Calculated properties

Compound  Symmetry  System  Functional  Remark  Substitutional energy [eV]
CuCdGe  Ima2  Bi_Ge defect, substituted fraction x = 1/8  PBEsol+D3(BJ)  doubtful: it includes the strain energy of another functional's geometry  0.24
WTaGe2Si2  Amm2  Ga_Ge defect (next to 5 Si, 2 Ta and 3 W), substituted fraction x = 1/12  DFT (PBEsol)  -  0.22
C  I41/amd  Ga substituting for C, under -1% of biaxial strain in the (001) plane, 1 in 32  RPBE  doubtful: it includes the strain energy of another functional's geometry  8.99
Pb3S2Se  I4/mmm  As_S defect, substituted fraction x = 1/10  r²SCAN+rVV10+SOC  doubtful: it includes the strain energy of another functional's geometry  1.75
CuPt-ordered InAs0.5Sb0.5  -  Ga_In defect (next to 3 As and 1 Sb), substituted fraction x = 1/14  SevenNet-0 (machine-learned potential)  -  -0.03
2H-WS2  P63/mmc  Cl substituting for S, under +3% of biaxial strain in the (0001) plane, 1 in 16  optB88-vdW  doubtful: it includes the strain energy of another functional's geometry  1.52
TlMo3Se3  P63/m  Ag_Tl defect, substituted fraction x = 1/4  PBE+rVV10L  doubtful: it includes the strain energy of another functional's geometry  1.41
zinc blende gallium(III) arsenide  -  Fe_Ga defect, substituted fraction x = 1/27  DFT (PBE)  doubtful  1.73
BiRuO3  R3c  Pb substituting for Bi, 1 in 6  r2SCAN meta-GGA  -  -0.29
Cd2HgSTe2  P3m1  I_Te defect (next to 1 Cd and 3 Hg), substituted fraction x = 1/8  PET-OMat-S+D3(BJ) (machine-learned potential)  -  -0.40
1T-hafnium disulphide  P-3m1  N_S defect, substituted fraction x = 1/18  PBE+D3(BJ)  -  1.67
Al6TaTi  P4/mmm  Pb_Al defect (next to 8 Al and 4 Ta), substituted fraction x = 1/24  SevenNet-0 (machine-learned potential)  -  2.11
ZnNiLa  P31m  Cu_Ni defect (6-fold site), substituted fraction x = 1/9  PET-OMat-S (machine-learned potential)  -  0.32
AlGa2N3  P3m1  S_N defect (next to 3 Al and 1 Ga), substituted fraction x = 1/12  DFT (PBE)  -  2.49
Co3IrSi4  R3  Pt_Ir defect, substituted fraction x = 1/4  DFT (PBEsol)  -  0.45
ordered GaSe0.625S0.375  P3m1  Fe_Ga defect (site 7 of 8), substituted fraction x = 1/24  PBE+D3(BJ)  -  1.91